DFT results

crystal; case; theory; distance from Cl to Si (the 2 nearest Si) [Å]; stretching force constant between Cl and Si (the 2 nearest Si) [eV/Å²]; distance from Cl to Si (the 3rd nearest Si) [Å]; stretching force constant between Cl and Si (the 3rd nearest Si) [eV/Å²]; distance from Cl to Si (the 4th nearest Si) [Å]; stretching force constant between Cl and Si (the 4th nearest Si) [eV/Å²]
4H-SiC; carbon-site chlorine (ClC), polytype: 4H, site: C (hexagonal), charge: -1 e; DFT (r2SCAN); 2.18; 4.8; 2.60; 0.7; 2.65; 1.2